Computed values

We ran HSE06 on Zr3Ni2Ga [P4/mmm] and found that its calculated band gap is 0.00 eV.